At the PET-OMat-S (machine-learned potential) level, WMoCr₂N₄ (space group Fmm2) shows a formation energy per atom of -0.4 eV atom⁻¹. At the PET-MAD-S 1.6 (machine-learned potential) level, a (100)-oriented HfO₂ surface (space group Pca2₁) (5.2 Å film) shows a γ_surf of 1.4 J m⁻². According to PBE, the (11-20) surface of Ge2Si (space group P3m1) (7.9 Å film, hydrogen-capped) has a valence band maximum below the vacuum level of 4.5 eV. At the PBEsol level, the (110) surface of Heusler MnCo2Si (space group Fm-3m) (5.9 Å film) shows a net magnetic moment μ of 1.1 μ_B/atom. At the revPBE level, heazlewoodite (Ni₃S₂) shows a formation energy per atom of -0.3 eV atom⁻¹. In the lab, Ni3S2 (R32) shows a formation enthalpy of -47.5 kcal/mol (298 K, H2-H2S equilibrium). According to r2SCAN, CsNaPdI2Br4 (space group I-4m2) has a theoretical density of 4.427 g/cc, a nearest-neighbor distance averaged over all atoms of 2.836 Å, a unit-cell parameter a of 8.400 Å, a cell parameter along the c axis of 8.885 Å, an average distance d_avg from Cs to the 8 nearest atoms of 3.744 Å and an average distance d_avg from Na to the 8 nearest atoms of 3.744 Å. According to PBE, O incorporated on the C sublattice in V₃CN₂ (space group P-3m1) (1 in 4) has a density of electronic states g(E) within roughly 0.4 eV on either side of the Fermi level of 0.738 states/eV per atom. At the r²SCAN+D3(BJ) level, a (11-20)-oriented C40 MoSi₂ surface (8.4 Å film) shows a γ_surf of 2.7 J m⁻². According to PBE, a (101)-oriented Bi₂O₂Se surface (space group I4/mmm) (7.5 Å film) has a nearest-neighbor distance averaged over all atoms of 2.328 Å, a slab thickness between the outermost nuclei of 5.869 Å and a smallest interatomic separation of 2.172 Å. At the r2SCAN level, a (110)-oriented NiPdSi₂ surface (space group Pmm2) (6.8 Å film) shows a vacuum work function of 4.8 eV. At the PBE level, the (110) surface of RuAl2 (space group I4/mmm) (8.9 Å film) shows a vacuum work function of 4.4 eV. According to MACE-MPA-0+D3(BJ) (machine-learned potential), a (100)-oriented ZrBaO₃ surface (space group I4/mcm) (11.9 Å film) has a γ_surf of 1.4 J m⁻².